compound & space group & functional & result \\
\hline
Gd3NbO7 & Ama2 & r²SCAN, with PBEsol's ε∞ & highest vibration at Γ, with the longitudinal shift 837 cm⁻¹; largest principal refractive index 2.30 \\
B2FeO4 & I-42d & r²SCAN+U, with HSE06's ε∞ & highest vibration at Γ, with the longitudinal shift 1203 cm⁻¹; width of negative permittivity between 770 and 1250 cm⁻¹ 139 cm⁻¹ \\
Sc3MoO6 & R-3 & r²SCAN+U, with HSE06's ε∞ & highest vibration at Γ, with the longitudinal shift 724 cm⁻¹ \\
O3PbV & P2_1/m & r²SCAN+U, with HSE06's ε∞ & highest vibration at Γ, with the longitudinal shift 968 cm⁻¹ \\
Magnéli phase O13Ti7 & - & r²SCAN+U, with HSE06's ε∞ & highest vibration at Γ, with the longitudinal shift 846 cm⁻¹; largest principal refractive index 2.85 \\
Cr3CsO8 & Pnma & r²SCAN+U, with HSE06's ε∞ & highest vibration at Γ, with the longitudinal shift 1051 cm⁻¹; static birefringence 0.59 \\
CaFe4Na6O24P6Sr & R-3 & r²SCAN+U, with HSE06's ε∞ & highest vibration at Γ, with the longitudinal shift 1190 cm⁻¹; polar coupling factor 1/ε∞ − 1/ε0 0.281 \\
CrO5W & P4/n & r²SCAN+U, with HSE06's ε∞ & highest vibration at Γ, with the longitudinal shift 1001 cm⁻¹; static birefringence 5.08 \\
CuMo2O7 & P2/c & r²SCAN+U, with HSE06's ε∞ & highest vibration at Γ, with the longitudinal shift 1007 cm⁻¹; width of negative permittivity between 770 and 1250 cm⁻¹ 35 cm⁻¹ \\
La4O10 & C2/m & r²SCAN+rVV10, with HSE06's ε∞ & highest vibration at Γ, with the longitudinal shift 1164 cm⁻¹; total width of the hyperbolic ranges 380 cm⁻¹ \\
CaMgMn2O4 & Cmmm & r²SCAN, with HSE06's ε∞ & highest vibration at Γ, with the longitudinal shift 609 cm⁻¹ \\
MnO12V5 & P2/c & r²SCAN+U, with HSE06's ε∞ & highest vibration at Γ, with the longitudinal shift 850 cm⁻¹; largest principal refractive index 2.91 \\